DFT results

Within r²SCAN+rVV10, BiNaSr2Te [P4/nmm] is found to have a compression modulus of 31 GPa.

Within r²SCAN, BiMgO6Ta [P42nm] is found to have a rigidity modulus of 82 GPa and a Young modulus of 211 GPa.